We ran DFT-PBEsol on rocksalt YSb (space group Fm-3m, no. 225) and found that its near-Fermi-level density of states (DOS, window half-width ≈ 0.2 eV) is 0.149 states/eV per atom, its Hill-averaged shear modulus GH is 37.72 GPa, its Young's modulus E in the Hill approximation is 94.93 GPa, its c11 is 162.7 GPa, its c12 is 16.90 GPa and its c44 is 23.47 GPa.

We ran DFT-PBE on tetragonal GeIn2S2Te2 (space group I-4m2, no. 119) (with the lattice vectors of GeBi2S2Te2) (remark: doubtful) and found that its near-Fermi-level density of states (DOS, window half-width ≈ 0.2 eV) is 0.446 states/eV per atom.

When tetragonal FePtNi6 (space group P4/mmm, no. 123) is calculated with WC, the near-Fermi-level density of states (DOS, window half-width ≈ 0.2 eV) is 1.202 states/eV per atom, the spin polarization near the Fermi level is -64.40 % and the largest atomic spin magnetic moment is 2.893 μB.

We ran DFT-r2SCAN on tetragonal Sr2CeWS6 (space group P4/mmm, no. 123) (remark: doubtful) and found that its near-Fermi-level density of states (DOS, window half-width ≈ 0.2 eV) is 0.458 states/eV per atom and its largest atomic spin magnetic moment is 0.035 μB.

When hexagonal MgTaInC (space group P-6m2, no. 187) is calculated with rev-vdW-DF2, the near-Fermi-level density of states (DOS, window half-width ≈ 0.2 eV) is 0.494 states/eV per atom.

When trigonal Pb3Ge5 (space group P3m1, no. 156) (with the lattice vectors of Sn3Ge5) is calculated with DFT (LDA), the near-Fermi-level density of states (DOS, window half-width ≈ 0.2 eV) is 0.263 states/eV per atom.

When rhombohedral VNbCN (space group R3m, no. 160) ((0001)-plane biaxial strain: -1.6%) is calculated with DFT-PBE, the near-Fermi-level density of states (DOS, window half-width ≈ 0.2 eV) is 0.432 states/eV per atom, the mean carrier speed at the Fermi energy is 4.625 10⁵ m/s, the energy difference ΔE with respect to the unstrained lattice is 9.571 meV per atom and the average in-plane stress (tensile positive) is -9.610 GPa.

We ran DFT (LDA) on tetragonal ordered Ta0.5Nb0.5Co3 (space group P4/mmm, no. 123) ((001)-plane biaxial strain: +0.8%) and found that its near-Fermi-level density of states (DOS, window half-width ≈ 0.2 eV) is 1.074 states/eV per atom.